With DFT-PBEsol, we obtain for hexagonal CePt4B (P6/mmm) a largest on-site spin moment of 0.411 μB.
Calculations on the (11-20) surface of LaPt2PdSi2 (P-3m1) (10.5 Å film) with HSEsol yield an average DOS within approximately ±0.2 eV of the Fermi level of 0.342 states/eV per atom.
Calculations on the (110) facet of orthorhombic Zr3ZnO (Cmcm) (6.5 Å slab) with DFT (LDA) (remark: doubtful: it includes the strain energy of another functional's geometry) yield a specific surface energy of 2.26 J/m2.
Calculations on orthorhombic Ge3C (Imm2) with DFT-HSE06 yield a computed bandgap energy of 0.00 eV.
With PET-MAD-S 1.6 (machine-learned potential), we obtain for orthorhombic BaSn2Te3 (Pmc21) an E_f of -0.85 eV atom⁻¹.
Calculations on the Re_Mo defect (site 2 of 2) in beta′-molybdic anhydride (sublattice concentration 1/8) with DFT (LDA) (remark: doubtful: it includes the strain energy of another functional's geometry) yield a ΔE_sub of 1.03 eV.
Calculations on the (110) facet of tetragonal MgScZr2 (P4mm) (6.7 Å slab) with HSE03 yield a computed bandgap energy of 0.00 eV.
With r2SCAN+SOC, we obtain for the In_Zn defect in tetragonal Y2Ni3ZnGe4 (P-4m2) (sublattice concentration 1/4) an average DOS within approximately ±0.4 eV of the Fermi level of 0.372 states/eV per atom.
With DFT-PBEsol, we obtain for monoclinic Sr3Cd2P4 (C2/m) a frequency of the lowest Γ-point optical mode (negative values denote imaginary frequencies) of 79.06 cm⁻¹.
With DFT-HSE06, we obtain for the (11-20) surface of Ag3Al (P-6m2) (7.2 Å film) (remark: doubtful) a workfunction of 4.25 eV.
Calculations on rhombohedral ditin trioxide (R-3) with DFT-r2SCAN (remark: doubtful) yield a CBM effective mass of 0.96 m_0.
Calculations on orthorhombic NbVO4 (Cmcm) with DFT-r2SCAN yield a magnetic moment per atom of 0.33 μB/atom.
With DFT-r2SCAN, we obtain for the (110) facet of cubic Ta2MoFe (Fm-3m) (4.4 Å slab) a workfunction of 4.42 eV.
Calculations on the P_N defect in hexagonal Zr3InN2 (P63/mmc) (sublattice concentration 1/12) with DFT-r2SCAN yield a ΔE_sub of 2.11 eV.
With MS-B86bl, we obtain for the Bi_Ge defect in trigonal Sr3HfGe2O9 (P-3m1) (sublattice concentration 1/6) a total magnetization of the cell of 0.926 μB and a largest on-site spin moment of 0.223 μB.
Calculations on the Sn_Mg defect (12-fold site) in tetragonal BaMg6Al2 (P4/mmm) (sublattice concentration 1/48) with DFT-HSE06 yield a ΔE_sub of -0.62 eV.